DFT results

amorphous Ga-Zn mixed oxide with a molar Ga-to-Zn ratio of 1:2, O atom (bonded to 2 Ga and 1 Zn; 3.70 Å from the defect) at an O vacancy holding two H (charge +2; as one H on metal and a hydroxyl; the missing O was bonded to 1 Ga and 3 Zn; nearest metals Zn at 1.7 Å, Zn at 2.0 Å, Zn at 2.9 Å, Ga at 3.0 Å and Zn at 3.1 Å) | DFT-r2SCAN (remark: such values missed their lab check; a learned potential made the glass; includes a lasting rearrangement of the glass) | ¹⁷O quadrupolar coupling constant C_Q: 5.03 MHz | electric field gradient asymmetry parameter: 0.28
non-crystalline In–Ga–Zn oxide with [In]:[Ga]:[Zn] = 5:1:6, O atom (bonded to 2 In and 1 Zn; to 2 In and 2 Zn without the defect; 1.68 Å from the defect) at interstitial H (charge +1; as a hydroxyl; nearest metals Zn at 2.4 Å, In at 2.5 Å, In at 2.6 Å, In at 2.7 Å and In at 3.0 Å) | HSE06 on r²SCAN geometries (remark: such values missed their lab check; a learned potential made the glass; the structure isn't a minimum in HSE06) | ¹⁷O quadrupolar coupling constant C_Q: 2.64 MHz
non-crystalline In–Ga–Zn oxide with [In]:[Ga]:[Zn] = 2:1:3, O atom (bonded to 3 In and 1 Zn; 2.99 Å from the defect) at interstitial H (charge +1; as a hydroxyl; nearest metals In at 2.5 Å, In at 2.7 Å, In at 2.8 Å, Zn at 2.9 Å and Zn at 3.1 Å) | HSE06 on r²SCAN geometries (remark: such values missed their lab check; a learned potential made the glass) | ¹⁷O quadrupolar coupling constant C_Q: 4.54 MHz
amorphous In-Ga mixed oxide with a molar In-to-Ga ratio of 1:5, O atom (bonded to 3 Ga; 2.35 Å from the defect) at an O vacancy holding one H (charge -1; as H on metal; the missing O was bonded to 1 In and 2 Ga; nearest metals Ga at 1.7 Å, In at 1.8 Å, Ga at 2.2 Å, Ga at 3.2 Å and Ga at 3.3 Å) | LAK on r²SCAN geometries (remark: such values missed their lab check; a learned potential made the glass; metals trap two of the electrons, and in HSE06 such forms are almost never as stable as charge +1) | ¹⁷O quadrupolar coupling constant C_Q: 5.70 MHz